Computed values

a mean-field microkinetic model on optB88-vdW//rev-vdW-DF2 (worse than guessing on published processes) predicts that three-step thermal Rh ALD (Rh(C2H4)2(acac) → O2 → NH3) on Rh(111) (doses: 10 Pa for 2 s then 100 Pa for 10 s then 100 Pa for 10 s, with 5 s purges, acac: acetylacetonate) (remark: this model missed its lab check; depends on steps whose barriers are unknown; the model has no sink for the precursor's carbon, so any that stays limits growth; no growth of Rh, with solid RhO2 favoured; that may be false, as this functional puts deposition too far uphill; not yet steady) has a net Rh gain per ALD cycle at a substrate temperature of 100 °C of 0.036 atoms/nm².